| crystal | space group | method | atomic volume [Å³/atom] |
|---|---|---|---|
| BaSrHf2O6 | Cmmm | r2SCAN | 14.1 |